First-principles data

GeSi5 (Imm2, No. 44), [010] axis strained uniaxially by -1.5%; PET-MAD-S 1.6 (machine-learned potential); volume: 20.4 A^3/atom